compound & symmetry & system & theory & calculated maximum gap around the Fermi energy [eV] & calculated energy gap between occupied and unoccupied states [eV] & experimental value \\
\hline
YTaO4 & P21 & neutral vacant Y site (Vac_{Y}), 24-atom simulation cell & PBE & 2.415 & 0.580 & undoped YTaO4 (phase not stated): optical gap = 5.0 eV (luminescence excitation spectrum) \\
SnSi2Ge3 & P3m1 & neutral Si-on-Ge antisite (Si_{Ge}) (site 4 of 6), 48-atom simulation cell & B3LYP & 0.290 & 0.290 & - \\